First-principles data

Na4Tl3AgO8 (C2/m) by DFT-r2SCAN -> ΔHf -1.1 eV/atom
Cs-Rb-In-Pb compound CsRbIn2Pb2 (P4mm) by DFT-r2SCAN -> ΔHf -0.3 eV/atom
cobalt nickel silicide (CoNi7Si8) (P-1) by DFT-r2SCAN -> ΔHf -0.5 eV/atom
Na2LaHgF8 (P-1) by DFT-r2SCAN -> ΔHf -2.9 eV/atom
potassium sodium silver chloride (K2NaAgCl4) (Imma) by r2SCAN+rVV10 -> ΔHf -1.8 eV/atom
zirconium nickel platinum arsenide (Zr3Ni2Pt2As4) (Pm) by DFT-r2SCAN -> ΔHf -0.9 eV/atom
Cu3(SeO3)2Br2 (C2/m) by r2SCAN+rVV10 -> ΔHf -0.7 eV/atom
PaZrI6 (P-31m) by r2SCAN+rVV10 -> ΔHf -1.1 eV/atom